| formula | space group | system | functional | remark | result |
|---|---|---|---|---|---|
| (100)-oriented LaFeSn3 surface | I4mm | 7.0 Å film | DFT-r2SCAN | - | magnetic moment 0.45 μB per atom |
| CrIr4 | I4/m | (001) surface, 3.8 Å film | LDA+SOC | doubtful | work function 5.49 eV |